First-principles data

Calculations on Pb3MgSe4 in P4/mmm with HSE06 yield an average volume per atom of 27.6 Å³/atom.
With HSE06, we obtain for Sn$_2$Ca in P-3m1, no. 164 (ε_[11-20] = +4.5%, uniaxial) an average volume per atom of 30.8 Å³/atom.